{"compound": "KNaCdTe2", "space_group": "I-4m2", "method": "DFT-HSE06", "electron effective mass [m_e]": 0.18}
{"compound": "Ga5PAs3Sb", "space_group": "Imm2", "method": "DFT-r2SCAN", "electron effective mass [m_e]": 0.06}